Cc Cu2SiSe3(010) on Fd-3m Si(110)
functional: r2SCAN+rVV10
work of separation: 2.15 J/m2
minimum distance across the interface d<sub>min</sub>: 2.23 Å
interface dipole Δ: -0.00853 eV